Computed values

compound & symmetry & functional & average electron effective mass [mₑ] \\
\hline
Cs3K2TcO6 & C2/m & r2SCAN & 1.60 \\